Computed values

Ta3SiN (Cmcm) by r2SCAN => imaginary part of the interband dielectric function at 0.5 eV 67, imaginary part of the interband dielectric function at 0.75 eV 59, imaginary part of the interband dielectric function at 1 eV 45, imaginary part of the interband dielectric function at 1.25 eV 38, imaginary part of the interband dielectric function at 1.5 eV 32, imaginary part of the interband dielectric function at 2 eV 21
PtPdNi₃ (C2/m) by r2SCAN => Ni spin moment magnitude (with SOC) 0.91 μ_B, Pd spin moment magnitude (with SOC) 0.23 μ_B, Pt spin moment magnitude (with SOC) 0.32 μ_B, net spin moment μS from a spin-orbit calculation 3.04 μB per formula unit
Nb₃Ta₄ (R-3m) by r2SCAN => mean Bader charge on tantalum atoms -0.12 e, mean Bader charge on niobium atoms 0.17 e
PbLiRbCl₄ (P2₁/m) by r2SCAN+rVV10 shifted to the HSE06 gap => b-axis refractive index at 589 nm 1.84, refractive index at 589 nm nearly parallel to a* 1.88, index of refraction at 589 nm for light polarized 9° from the c-axis 1.91